1. Li₂Mn₂Br₇ (C2/m, #12): hybrid DFT (HSE06) computed band-gap energy 0.9 eV